{"compound": "Cd-substituted InAs (F-43m, 1.56% Cd occupancy on the In site, 2.8×10²⁰ cm⁻³)", "system": "periodic doping with neutral atoms, cell held at the pristine r2SCAN+rVV10 size and shape", "method": "r²SCAN", "remark": "not checked against measurements", "change in the Fermi level's distance below the VBM on including SOC (rigid bands of the undoped host holding as many holes) [eV]": 0.083}
{"compound": "α-cristobalite SiO2(101) slab with single (Q3) silanols at a coverage of 4.9 nm⁻²", "system": "Cl atom (bonded to 2 Al) of intact adsorbed Al2Cl6, 0.61 nm⁻² coverage", "method": "PBEsol ΔSCF on r2SCAN+rVV10 geometries", "remark": "its lab check passed, but had no case like this; partly dissociated, with a bond stretched by over 18%; at best metastable, as a reacted form is lower", "Cl 2p3/2 core-level binding energy (CLBE, from the surface's pre-adsorption vacuum level, aligned to one measured peak) [eV]": 206.09}